{"compound": "hydroxylated monoclinic HfO2(-111), with 2.3 terminal OH and 2.3 bridging OH per nm²", "system": "full inhibitor layer of butanethiol (bound by BuSH + OH* → C4H9S* + H2O), 1.31 nm² cell, 3.8 molecules per nm²", "method": "r2SCAN+rVV10", "remark": "this method missed its lab check on layers' densities and losses; the full layer is unfavourable at 200 °C and 100 Pa", "mean energy of reaction per molecule [eV]": -0.17}